First-principles data

r2SCAN+D3(BJ) gives Mo₂S₂SeTe (P3m1) an E_f of -0.75 eV/atom.
r²SCAN gives LuScMn₂Ru₂Si₂Ge₂ (P2) (SL with (m, n) = (2, 2)) an E_f of -0.68 eV/atom.
HSE06 gives TiTaCN (C2/m) (remark: doubtful: it includes the strain energy of another functional's geometry) an E_f of -1.20 eV/atom.
HSE06 predicts that Ag₂SnAs₂ (P3̄m1) (remark: doubtful: it includes the strain energy of another functional's geometry) has an E_f of 0.09 eV/atom.
MS-PBEl gives La₂Ir₃NiAs₂P₂ (P4̄m2) (SL with (m, n) = (1, 1)) (remark: doubtful: it includes the strain energy of another functional's geometry) an E_f of -0.87 eV/atom.
r²SCAN predicts that Ba3Ca3S5 (Cm) (1 + 1 superlattice) has an E_f of -2.13 eV/atom.
optB86b-vdW predicts that zinc-blende cobalt mononitride (remark: doubtful: it includes the strain energy of another functional's geometry) has an E_f of -0.06 eV/atom.
WC gives AgCu₂Br₄ (P4̄2m) (remark: doubtful: it includes the strain energy of another functional's geometry) an E_f of -0.40 eV/atom.
PBEsol gives Ni2TeSe3S3 (P31m) (1 + 1 superlattice) an E_f of -0.16 eV/atom.
PBEsol predicts that Ru2Ni4Al2C (P4/mmm) has an E_f of -0.30 eV/atom.
PET-OMat-S (machine-learned potential) predicts that BaNiS₃ (P6₃/mmc) has an E_f of -0.91 eV/atom.
BEEF-vdW gives AuCu3 (I4/mmm) an E_f of -0.03 eV/atom. Measurements on AuCu3 (phase not stated) find a formation enthalpy of -6.84 kcal/mol (298.15 K).
PET-OMAD-S (machine-learned potential) predicts that CaLaTeSe (P4/mmm) (SL with (m, n) = (3, 3)) has an E_f of -1.70 eV/atom.
r²SCAN gives GdIr3C (Pm-3m) (remark: doubtful: it includes the strain energy of another functional's geometry) an E_f of -0.21 eV/atom.
LDA predicts that Ti₈CoIr (P2₁/m) (SL with (m, n) = (2, 2)) (remark: doubtful: it includes the strain energy of another functional's geometry) has an E_f of -0.31 eV/atom.
PET-OMat-S (machine-learned potential) predicts that TaNi₃Al₂ (P4/mmm) has an E_f of -0.51 eV/atom.